Crystal & Symmetry & System & Functional & Remark & Result & experiment \\
\hline
ScCuSnSe2Te & Cmcm & Sn-site In, sublattice concentration 1/6 & BEEF-vdW & - & electronic density of states near the Fermi level (within about 0.4 eV) 0.179 states/eV per atom & - \\
Mg3Zn8Sn & P3m1 & neutral Sn on the Mg site (next to 3 Mg, 1 Sn and 12 Zn), 36-atom host supercell & LDA & - & electronic density of states near the Fermi level (within about 0.4 eV) 0.294 states/eV per atom & - \\
Cd2Ge2PAs3 & C2 & - & PET-MAD-S 1.6+D3(BJ) (machine-learned potential) & - & arithmetic mean of the Voigt and Reuss shear moduli 30.02 GPa; Young's modulus (Voigt–Reuss–Hill average) 78.22 GPa; maximum phonon frequency at Γ (simulation cell) 355.2 cm^-1; VRH Poisson's ratio 0.303; polycrystalline P-wave velocity 4.440 km s⁻¹; S-wave velocity of the polycrystalline material 2.361 km s⁻¹ & - \\
vacancy-ordered double perovskite Cs2TeCl6 & Fm-3m & - & HSE06 & - & density 3.256 g/cm^3; nearest-neighbor distance averaged over all atoms 2.819 Å; unit-cell edge length a 10.73 Å; average distance between Cs and its 12 nearest neighbours 3.798 Å & density = 3.49 g/cm³ (K2PtCl6 type, 298 K, pycnometry in toluene), a = 10.45 Å (J1_1 (K2PtCl6 type)) \\
HfNb2Si2C5 & Cm & - & r2SCAN & - & unit-cell edge length a 5.695 Å; b-axis length 3.289 Å; cell parameter along the c axis 14.04 Å & - \\
(10-10)-oriented YRu2 surface & P63/mmc & slab thickness = 13.5 Å & r2SCAN & - & specific surface energy 1.98 J m-2 & - \\
IrGe2 & Fm-3m & - & LDA & - & electronic density of states near the Fermi level (within about 0.2 eV) 0.403 states/eV per atom; Fermi velocity averaged over the Fermi surface 7.294 10⁵ m/s & - \\
Ru4Co5Ir3 & C2 & - & MACE-MPA-0 (machine-learned potential) & - & maximum phonon frequency at Γ (simulation cell) 201.3 cm^-1; E_mix (ref. RuCo2 and RuIr2, both Immm) -9.418 meV/atom & - \\
(100)-oriented Ni2Si surface & P4/nmm & slab thickness = 15.3 Å & HSE06 & - & theoretical electronic band gap 0.00 eV & bulk Ni2Si (Pnma): band gap = 0 eV (metallic, no gap) \\
In3Ga5Se6S2 & Pm & Ga-site Si (site 4 of 5), sublattice concentration 1/10 & r2SCAN+D3(BJ)-ATM & doubtful & net spin magnetisation per cell 0.111 Bohr magnetons; max. atomic spin moment m_s 0.018 Bohr magnetons & - \\
Hf5ZrN6 & R32 & neutral interstitial N, vs. pure elements, 48 atoms/cell & PBEsol & - & defect formation energy 2.82 eV & - \\
(010)-oriented BaFeN3 surface & C2/m & slab thickness = 4.4 Å & HSE06 & doubtful & EA 2.55 eV & - \\
PtCu3Zn & C2/m & - & PET-MAD-S 1.6 (machine-learned potential) & - & formation energy from the elements -0.21 eV atom⁻¹ & - \\
Y2NbIr3 & P63/mmc & Ta substituting for Y, 1 in 12 & PET-OMat-S (machine-learned potential) & - & substitution energy 1.52 eV & - \\
GaAl4As2Sb3 & R3m & - & MACE-MPA-0+D3(BJ) (machine-learned potential) & - & formation energy from the elements -0.20 eV atom⁻¹ & - \\
Sr8BiSb3O2 & Amm2 & - & M06-SX & doubtful: it includes the strain energy of another functional's geometry & E_mix (ref. Sr4Bi2O and Sr4Sb2O, both I4/mmm) 0.914 meV/atom & - \\
La3VAlS7 & P63 & neutral S vacancy (site 1 of 3), 24-atom host supercell & PBEsol & not the ground state; doubtful: the moment doesn't fit the electron count, so bands are partly filled on this k-mesh & electronic density of states near the Fermi level (within about 0.4 eV) 0.234 states/eV per atom; spin polarization near the Fermi level -47.74 %; net spin magnetisation per cell 4.334 Bohr magnetons; max. atomic spin moment m_s 1.609 Bohr magnetons & - \\
PbCdSn2Se4 & Pm & neutral interstitial Sn, vs. pure elements, 32 atoms/cell & LDA & doubtful: it includes the strain energy of another functional's geometry & defect formation energy 0.92 eV & - \\
V3Au2 & I4/mmm & neutral Au vacancy, 25-atom cell, Au-rich growth conditions & vdW-DF-C09 & doubtful: it includes the strain energy of another functional's geometry & defect formation energy 2.13 eV & - \\
Cd4AsSe2I & I-4 & - & HSE06 & - & atomic volume 31.3 Å3/atom & - \\
(001)-oriented AuZn5 surface & P21/m & slab thickness = 11.3 Å & HSEsol & - & work function φ 4.60 eV & - \\
SrCaPt6Ga4 & P6/mmm & - & HSE06 & - & compression modulus 142 GPa & - \\
BSF & Amm2 & Se substituting for S, 1 in 8 & HSE06+D3(BJ) & - & theoretical largest E_g near the Fermi energy 3.517 eV; theoretical gap between the highest occupied and lowest unoccupied levels 3.517 eV & - \\
Ti2Rh & I4/mmm & Pd substituting for Rh, 1 in 9 & r2SCAN+SOC & - & electronic density of states near the Fermi level (within about 0.4 eV) 0.587 states/eV per atom & - \\